Calculated properties

When Ba₂YInAg₂S₂Se₄ in C2/m (+1.5% strain along [100], no Poisson relaxation) is calculated with DFT-HSE06, the calculated E_g is 1.38 eV.